Computed values

compound; space group; system; theory; remark; result
H2* + I* -> HI* + H* step on the Cu(111) slab; -; -; harmonic transition-state theory on r2SCAN+rVV10//rev-vdW-DF2; "the same calculation in rev-vdW-DF2 missed its lab check on barriers; probably too high; only an estimate, as no saddle converged"; "log10 of the forward rate constant in s⁻¹ (200 °C, per site at unit coverages) -2.7; log10 of the forward rate constant in s⁻¹ (300 °C, per site at unit coverages) -0.5; log10 of the forward rate constant in s⁻¹ (400 °C, per site at unit coverages) 1.1; log10 of the backward rate constant in s⁻¹ (300 °C, per site at unit coverages) 12.9"
CO2 on Si-CH3-terminated α-cristobalite SiO2(101) (4.9 Si-CH3 per nm²); -; coverage 0.61 per nm², reacted: C2H3O2 (with CH3 from the surface, on Si); r2SCAN+rVV10; "not checked against measurements; other products may be lower"; reactive adsorption energy from the gas (negative if exothermic) -0.89 eV
a-InGaZnO4 (cooling rate 3 K/ps); -; "O atom (bonded to 1 In, 1 Ga and 2 Zn; 2.56 Å from the defect) at an O vacancy holding one H (charge -1; as H on metal; the missing O was bonded to 1 In, 1 Ga and 1 Zn; nearest metals In at 1.7 Å, Ga at 1.8 Å, Zn at 2.1 Å, Zn at 2.8 Å and Ga at 3.1 Å)"; r²SCAN; "not checked against measurements; a learned potential made the glass; metals trap two of the electrons, and in HSE06 such forms are almost never as stable as charge +1; without the cell's charged background, about 0.2 eV higher per unit of positive charge; with the core hole its sign may differ"; "initial-state O 1s binding-energy shift (relative to its element's mean in the defect-free film) 0.19 eV; initial-state O 1s binding-energy shift (relative to the same atom without the defect) -0.10 eV"
free-standing (110)-oriented film of polar orthorhombic HfO2 (Pmn21, 5 cation layers thick); -; clean surfaces, biaxial strain ε = +1.5%, indices of the 3.4 × 5.1 × 3.8 Å bulk cell; r2SCAN+rVV10; "the same calculation in HSE06 missed its lab check; the k-mesh can miss a band edge"; ionisation energy (from the bulk band edge, mean of both faces) 7.37 eV
CrB-type VB; Cmcm; -; rev-vdW-DF2; -; "shortest B-B distance 1.787 Å; shortest B-V distance 2.227 Å; shortest V-V distance 2.677 Å"
BN; #216; (110) antiphase boundary, offset in-plane from the ideal structure, fixed normal stress giving 3% elongation along the normal, incl. work against it; HSE06 on r2SCAN geometries; not checked against measurements; fault energy 5937 mJ/m²
alpha-Al2O3; R-3c; In on Al's site, neutral, 1e20 defects/cm³; PBEsol (partly with r2SCAN force constants) + T-matrix and Boltzmann transport; the same calculation in r2SCAN missed its lab check; "mean phonon-defect scattering rate from the mass change alone (2 THz) 1.2 ns⁻¹; mean phonon-defect scattering rate from the mass change alone (3 THz) 11 ns⁻¹; mean phonon-defect scattering rate from the mass change alone (4 THz) 100 ns⁻¹; mean phonon-defect scattering rate from the mass change alone (6 THz) 130 ns⁻¹; mean phonon-defect scattering rate from the mass change alone (8 THz) 72 ns⁻¹; mean phonon-defect scattering rate from the mass change alone (12 THz) 38 ns⁻¹"
third transition state in the aqueous cleavage of the Si-Si bond of SiH2(OH)-Si(GeH3)3 (a cluster model of SiGe) by OH⁻; -; "3 further explicit waters, etchant at 1 mol/L, associative path; at this point: H transfer"; B3LYP-D4/C-PCM; -; "Si-Si distance (bond to the leaving group) 4.043 Å; magnitude of the imaginary frequency 1535 cm-1"
Al-terminated Al3Ti(110) with subsurface interstitial O; -; 1.4 O atoms/nm², lowest-energy site 2.15–5 Å below the surface; rev-vdW-DF2; -; "height of O above the clean surface's top atoms -3.75 Å; distance from O to the nearest Ti 1.93 Å; distance from O to the nearest Al 1.93 Å; Bader charge of O -1.80 e"
perovskite KTaO3; -; (001) film at +1% biaxial strain, space group Amm2, pseudocubic axes a ≤ b; r2SCAN+rVV10; "this method missed its lab check; the cell is polar, so this may be a frozen ferroelectric's response; r2SCAN+rVV10 missed a lab check of how strain shifts anatase's soft mode; the soft mode is very sensitive to the pseudopotentials"; "soft-mode frequency along a 108 cm-1; soft-mode frequency along b 108 cm-1; soft-mode frequency along c 139 cm-1; soft-mode share of the ionic permittivity along a 0.54; soft-mode share of the ionic permittivity along b 0.56; soft-mode share of the ionic permittivity along c 0.79"
GaAl7N8; Cm; As on Al's site, an ordered alloy, on the 2a site with 4 N neighbours at a mean 1.90 Å, in the growth that favours it most, with chemical potentials relative to the elements of -0.64 eV for As and -2.23 eV for Al; r2SCAN with HSE06 band edges; not checked against measurements; "formation energy with Fermi level at valence band top (charge +2) -1.25 eV; formation energy with Fermi level at valence band top (charge +1) 2.05 eV; formation energy with Fermi level at valence band top (charge 0) 5.03 eV; formation energy with Fermi level at valence band top (charge -1) 9.57 eV; formation energy with Fermi level at valence band top (charge -2) 14.16 eV; formation energy with Fermi level in mid gap 3.98 eV"
the aqueous reaction HCl + GeCl(OH)2(OGeH3) → GeH3(OH) + GeCl2(OH)2; -; undissociated molecules at 1 mol/L in pure water, no explicit solvent; ωB97M-V/C-PCM//B3LYP-D4; checked against only a few measurements; Gibbs energy of reaction at 25 °C -19.0 kJ/mol
aqueous conversion of [Hg(C5H7O2)(H2O)]⁺ (linear, singlet, ligand bound by 1 C) to [Hg(C5H7O2)(H2O)3]⁺ (seesaw, singlet, ligand bound by 1 C); -; "balanced by liquid water; ligand, in any protonation state: acetylacetonate"; LC-ωPBE-D3(BJ)/SMD//B3LYP-D4 with no outer waters; not checked against measurements; standard Gibbs energy change at 25 °C 9.1 kJ/mol
Ga in place of one Al atom in the top plane of the Al-terminated γ-TiAl(110) surface; -; indices of the four-atom cell; rev-vdW-DF2; -; "height of Ga above the clean surface's top atoms -0.07 Å; displacement of Ga from the lattice site 0.07 Å; distance from Ga to the nearest Al 2.70 Å; distance from Ga to the nearest Ti 2.75 Å; Bader charge of Ga -0.91 e; largest displacement of a host atom 0.03 Å"
gas-phase dissociation CuCp(N2)⁻ → Cu(N2)⁻ + Cp; -; -; ωB97M-V//ωB97X-D3(BJ); "not checked against measurements; the ion is at best metastable"; dissociation energy at 0 K 2.06 eV
phosphorus at the Σ9 (221)[1-10] symmetric tilt grain boundary in fcc rhodium; -; solute concentration at the boundary of 1 atom/0.87 nm²; RPBE; only its sign in r2SCAN was checked against measurements; Rice-Wang change in the work of separation per solute atom (negative if embrittling) (solute at its most stable site on either fracture surface) -0.38 eV
dimerized Si(100) (2×1) with a monolayer of Cl, one on each dimer atom; -; "surface Si atom (bonded to 3 Si, and to C of the adsorbate; 1.9 Å below the adsorbate-free surface's top heavy atom) beside reacted GaEt3 (split into C4H10ClGa (with Cl from the slab, with no bond to the surface) and C2H5 (on Si)), surface coverage 0.85 nm⁻²"; HSE06 ΔSCF on r2SCAN+rVV10 geometries; "its lab check passed, but had no case like this; other products may be lower"; "core-level Si 2p3/2 binding energy (from the vacuum level of the adsorbate-free surface, calibrated to one measured line) 105.08 eV; core-level Si 2p3/2 binding-energy shift (relative to the substrate's own line) 0.01 eV"
the reaction CH3CHCHC* → CH2CHCHC* + H* on Ru/Si-terminated CsCl-type RuSi(110); -; -; harmonic transition-state theory on optB88-vdW//rev-vdW-DF2; the same calculation in rev-vdW-DF2 missed its lab check on barriers; "log10 of the forward rate constant in s⁻¹ (200 °C) 4.0; log10 of the forward rate constant in s⁻¹ (300 °C) 5.6; log10 of the forward rate constant in s⁻¹ (400 °C) 6.7; log10 of the backward rate constant in s⁻¹ (300 °C, per site at unit coverages) 8.8"
reaction Ni(iPr-dad)2(g) + 3 SiH2I2(g) → NiSi2(s) + 2 CH3CN(g) + SiI2(g) + 5 C2H2(g) + 2 HCN(g) + 8 H2(g) + 4 HI(g); -; iPr-dad: 1,4-diisopropyl-1,4-diazabutadiene; ωB97M-V with measured sublimation enthalpies and rev-vdW-DF2's formation energy of the solid; this method missed its lab check; reaction enthalpy at 298 K 19.27 eV
CO-covered Co/Si-terminated CoSi2(110); -; slab area 1.21 × 10⁻¹⁴ cm² per cell; rev-vdW-DF2; not checked against measurements; "mean adsorption energy per adsorbate (negative if bound) (9.9 per nm²) -1.35 eV; mean adsorption energy per adsorbate (negative if bound) (10.7 per nm²) -1.21 eV"
wurtzite GaN alloyed with Sc at 41.7% of the cation sites; -; (0001) thin film under 0% biaxial strain, one quasirandom Ga28Sc20N48 supercell; LDA; not checked against measurements; "lattice constant a 3.303 Å; lattice constant c 5.124 Å"
β-Si3N4; -; vacancy-magnesium pair (VN–MgSi), charge 0, spin 1/2, on the N site with 3 Si at a mean 1.73 Å, about Cs symmetry, nucleus: Mg with 3 N at 1.93 to 1.94 Å, part of the defect, 3.2 Å from the atom with the most spin; PBEsol on HSE06 geometries; this charge is never the stable one; "quadrupole coupling eQVzz/h of ²⁵Mg 21.6 MHz; net spin on the atom (in its Voronoi cell) 0.109 electrons"
gaseous Re(OH)2⁺; -; triplet, cation of: dihydroxorhenium; ωB97M-V//ωB97X-D3(BJ); "the singlet is spin-contaminated, so the true gap is probably about twice this; a ground state's spin is unsure"; electronic energy of the singlet relative to the triplet 0.22 eV
an isolated pair of neutral I and Bi atoms; -; lowest electronic state found, classical scattering by the repulsive part of the potential, by centre-of-mass energy; scalar-relativistic MP2; not checked against measurements; "momentum-transfer cross section (at 100 eV) 6.41 Å²; momentum-transfer cross section (at 300 eV) 4.14 Å²"
Co; P63/mmc; free-standing 1.78 nm thick (0001) film, 9 atomic layers; PBEsol; -; "largest atomic magnetic moment 1.69 μB; lowest atomic magnetic moment (negative if opposed to the largest) 1.56 μB; net sum of the atomic magnetic moments (per 9-atom cell) 14.44 μB"
amorphous mixed oxide of indium, gallium and zinc in the atomic proportions 3:1:1; -; "In atom (bonded to 5 O; to 6 O without the defect; 2.63 Å from the defect) at an O vacancy (charge 0; the missing O was bonded to 3 In; nearest metals In at 1.7 Å, In at 2.0 Å, In at 2.6 Å, Zn at 3.3 Å and In at 3.6 Å)"; r²SCAN; "such values missed their lab check, which had only other elements; a learned potential made the glass"; "quadrupole coupling C_Q of ¹¹⁵In 309 MHz; field-gradient asymmetry η 0.54"
isolated system of one neutral neon atom and one neutral lead atom; -; lowest-energy electronic solution found, vs. two non-interacting atoms; scalar-relativistic CCSD(T); "not checked against measurements; lacks spin-orbit coupling, which matters here"; "interaction energy (1.5 Å apart) 12.20 eV; interaction energy (1.6 Å apart) 8.037 eV; interaction energy (1.8 Å apart) 3.551 eV; interaction energy (2 Å apart) 1.587 eV; interaction energy (2.2 Å apart) 0.701 eV; interaction energy (2.4 Å apart) 0.296 eV"
O interstitial in amorphous In-Ga-O (In:Ga = 1:1); -; at a site where it rests at charge 0 as a peroxide ion, with O bonded to In at 2.17 Å, In at 2.19 Å, and O bonded to Ga at 1.96 Å, Ga at 2.20 Å, In at 2.29 Å, Fermi level at the conduction band minimum, against ½O2; r²SCAN; "a learned potential made the glass; not checked against measurements, and a related check on crystals missed; one site in one model"; "formation energy (charge 0) 0.91 eV; formation energy (charge -2) -0.83 eV"
gas-phase dissociative ionization e⁻ + RuMeCl → RuMe⁺ + Cl + 2 e⁻; -; -; ωB97M-V//ωB97X-D3(BJ); "not checked against measurements; a ground state's spin is unsure"; thermochemical threshold energy at 0 K 11.16 eV
Hf-for-Al substitution at the (21-30) 180° domain wall of wurtzite-structure AlN; -; charge state +1, one defect per 83 Å² of an IDB* kinked every 2½ cells, wall step displacing the kinks, +4% biaxial strain perpendicular to the polarization; HSE06 on r2SCAN+rVV10 geometries; "not checked against measurements; uncorrected for its images' field, which can attract the wall"; "barrier for the wall to step through the defect (easier direction) 0.431 eV; barrier for the wall to step through the defect (harder direction) 0.436 eV; highest overall climb for the wall to pass the defect (easier direction) 0.800 eV; highest overall climb for the wall to pass the defect (harder direction) 0.811 eV"
4H-SiC; -; gold dopant on a silicon site (AuSi), 2b site, CN = 4 (C), d_avg = 1.89 Å; DD-RSH-CAM; -; "zero phonon line (hole capture at charge -1) 1.71 eV; relaxation energy (hole capture at charge -1) 0.25 eV; mean phonon energy (hole capture at charge -1) 85 meV; lower bound on the Huang Rhys factor (hole capture at charge -1) 3.0; classical barrier to nonradiative capture (hole capture at charge -1) 2.10 eV; emission peak if radiative (hole capture at charge -1) 1.45 eV"
clean Si(001)-(2×1) surface; -; reaction Ge (adatom) + Si (top layer) → Ge (top layer) + Si (adatom) (an adatom's exchange into the top layer), slab model with a 2.36 nm² lateral cell; transition-state theory on rev-vdW-DF2//r2SCAN+rVV10; "not checked against measurements; a bare dimer is flat rather than buckled in some state; a structure isn't fully relaxed; its electronic state is in doubt; the path was followed in a higher electronic state"; "log10 of the rate constant of crossing the barrier in s⁻¹ (400 °C) 3.6; log10 of the rate constant of crossing the barrier in s⁻¹ (600 °C) 5.7; log10 of the rate constant of crossing the barrier in s⁻¹ (800 °C) 7.0; log10 of the rate constant of crossing the barrier in s⁻¹ (1000 °C) 7.9"